First-principles data

Within r²SCAN+rVV10, tetragonal Ga2SiTe (space group P-4m2, tetragonal) is found to have a ΔEf of -0.17 eV/atom.

orthorhombic PdCrW2O8 (101) (space group Cmmm, orthorhombic) was studied in r2SCAN meta-GGA (remark: perhaps lowered by a distortion), where its γ_surf equals 0.41 J/m2.

monoclinic Be16Si16BiAs31 (space group C2, monoclinic) was studied in r²SCANh, where its calculated band gap equals 1.65 eV.

tetragonal AgCd2AlS4 (space group I-42m, tetragonal) was studied in r2SCAN meta-GGA, where its r2SCAN-calculated ε_inf equals 5.33.

Within r2SCAN meta-GGA, trigonal Ge5Te6 (space group P-31c, trigonal) is found to have a net spin moment of 0.00 μB/atom.

Within HSE06 hybrid DFT, LiTaTeO6 (space group P-421m) is found to have a calculated band gap of 3.66 eV.

monoclinic FeNbO4 (iron(III) niobate) (space group C2/m, monoclinic) was studied in r2SCAN meta-GGA, where its maximum local magnetic moment equals 3.81 μ_B, its magnetization equals 0.00 T and its magnetic energy difference ΔE = E_other − EFM (lowest-energy other order) equals -127 meV per magnetic atom.

Within r²SCAN+rVV10, orthorhombic Ca3Cu4Ge4 (space group Immm, orthorhombic) is found to have a net spin moment of 0.00 μB/atom.

tetragonal AgAl3As2Te2 (001) (space group P-4m2, tetragonal) was studied in r2SCAN meta-GGA, where its r2SCAN molecular adsorption energy of CH4 equals -0.08 eV.

Within r2SCAN meta-GGA, tetragonal Ti8N5 (001) (space group P-4m2, tetragonal) is found to have a r2SCAN molecular adsorption energy of NH3 of -0.83 eV.

Within r2SCAN meta-GGA, monoclinic Tl3Mo15Se19 (space group P2_1/m, monoclinic) is found to have a net spin moment of 0.00 μB/atom.

Within r2SCAN meta-GGA, orthorhombic Ti2GaSi3 (space group Amm2, orthorhombic) is found to have an incompressibility of 134 GPa.

BaSrTi2O6 (space group I4mm) was studied in r²SCANh, where its volume per atom equals 12.4 Å³ per atom.

Within r²SCAN+D4, triclinic AgTa2F12 (001) (space group P-1, triclinic) is found to have a VBM depth below vacuum of 9.48 eV.

monoclinic MnBO3 (space group C2/c, monoclinic) was studied in HSE06 hybrid DFT, where its calculated minimum vertical gap between the valence and conduction bands equals 2.81 eV and its volumetric mass density equals 4.16 g/cm³.

Ba2CaCu2HgO6 (space group P4/mmm) was studied in r2SCAN meta-GGA, where its maximum local magnetic moment equals 0.47 μ_B, its magnetization equals 0.00 T and its magnetic energy difference ΔE = E_other − EFM (lowest-energy other order) equals -43 meV per magnetic atom.

trigonal Sc2CrF9 (space group P-3m1, trigonal) was studied in r2SCAN meta-GGA, where its volumetric mass density equals 2.81 g/cm³, its E_hull (compound itself excluded from the hull) equals 5 meV per atom and its atomisation energy per atom equals 5.49 eV/atom.

tetragonal CuAg (space group P4/nmm, tetragonal) was studied in r2SCAN meta-GGA, where its incompressibility equals 122 GPa.

Within a search for hops corrected in HSE06 (with a learned potential, which alone relaxed some or all structures), triclinic CrTi2O6 (space group P-1, triclinic) is found to have a HSE06 diffusion barrier for interstitial hydrogen along the most favourable path of 0.844 eV.

monoclinic Y3PdSi3 (space group C2/m, monoclinic) was studied in r2SCAN meta-GGA, where its volume per atom equals 20.5 Å³ per atom.

The (100) surface of Pt3Si2 (space group Cmcm) was studied in r2SCAN meta-GGA, where its work function φ equals 5.03 eV.

Experiment gives YCrO3 (Pnma) a bulk modulus of 208 GPa (GdFeO3-type perovskite, isothermal, from high-pressure compression). Within r²SCAN+U+rVV10, perovskite yttrium chromite is found to have an incompressibility of 211 GPa.

Within r²SCAN+rVV10, BiMnO3 (space group C2/c) is found to have an incompressibility of 134 GPa.

rhombohedral Y3MnNi8 (space group R3m, rhombohedral) was studied in r2SCAN meta-GGA, where its volumetric mass density equals 7.63 g/cm³, its E_hull (compound itself excluded from the hull) equals 14 meV per atom, its atomisation energy per atom equals 4.74 eV/atom and its total DOS at the Fermi energy equals 0.57 per eV per atom.